* elpasolite dipotassium sodium aluminum hexafluoride: r²SCAN+rVV10 mass density 3.10 g/cm^3, energy relative to competing phases -51 meV per atom, E_coh 4.72 eV atom⁻¹ [experiment: density 3.002 g/cm³ (elpasolite, calculated from X-ray cell)]
* Al1 Au1 Te2 in I-42d, #122: r2SCAN ion-clamped dielectric constant (r²SCAN) 10.47
* C2 Co1 Lu1 in Amm2, #38: r²SCAN+rVV10 mass density 9.59 g/cm^3, energy relative to competing phases -56 meV per atom, E_coh 6.65 eV atom⁻¹, total DOS at the Fermi energy 0.38 per eV per atom
* lead sulphide in P63/mmc, #194: r2SCAN formation energy per atom -0.6 eV atom⁻¹ [experiment: PbS (Fm-3m): formation enthalpy -100.4 kJ/mol, or -0.5203 eV/atom (298 K)]
* Mo2Se in P4/nmm: r²SCAN+rVV10 current spin polarization (I_maj − I_min)/(I_maj + I_min) 0.0 %, r.m.s. velocity on the Fermi surface 4.61 10⁵ m/s, minimum plasma frequency over all directions 1.57 eV, resistivity–MFP product 11.9 10⁻¹⁶ Ω m², ρ_0λ along the optimal transport axis 8.5 10⁻¹⁶ Ω m², highest ρλ among the transport axes 63.9 10⁻¹⁶ Ω m²
* C1 Sc1 Tc3 in Pm-3m, #221: PBEsol largest atomic magnetic moment 0.23 μ_B, magnetisation μ_0M 0.21 T, magnitude of the spin polarisation of the Fermi-level density of states 1 %, E(lowest non-FM order) − E(FM) 5 meV per magnetic atom
* LiBaNiGe in Cmcm: r2SCAN mass density 4.09 g/cm^3, E_coh 3.34 eV atom⁻¹, total DOS at the Fermi energy 0.455 per eV per atom
* Pd1 S1 Se1 in P213, #198: PBEsol with the coupling to phonons Sommerfeld constant γ 10.12 mJ/(mol K²)
* Ge1 Hf1 Rh1 in Pnma, #62: r²SCAN, from the Fermi surface direction-averaged plasma frequency 3.02 eV
* Li2MgTl in Fm-3m: r2SCAN magnetic moment 0.0 μB/atom
* Al1 Ru2 Si2 in P-3m1, #164: r2SCAN magnetic moment 0.0 μB/atom
* F4 Ga1 Hg1 in P-1, #2: HSE06 calculated energy band gap 4.3 eV
* Bi2 Pd1 in Fm-3m, #225: r2SCAN formation energy per atom -0.2 eV atom⁻¹
* FrMgF3 in Pm-3m: r2SCAN magnetic moment 0.0 μB/atom
* LaPd5 in P6/mmm: r2SCAN magnetic moment 0.0 μB/atom
* F4 K3 Tl1 in Pm-3m, #221: DD-r²SCANH with spin-orbit coupling bandgap difference (lowest direct − fundamental, DD-r2SCANH) 0.00 eV